DFT results

Mg2NiTaO6 in R3 by r²SCAN+U (remark: the magnetic order is undecided) -> net magnetization 0.1 μB/atom
Al₃Os₂ in I4/mmm, tetragonal by r²SCAN+rVV10 -> net magnetization 0.0 μB/atom
tantalum dioxyfluoride in Pmma, orthorhombic by DFT-r2SCAN -> net magnetization 0.0 μB/atom
γ-lithium thiophosphate by DFT-PBE -> net magnetization 0.0 μB/atom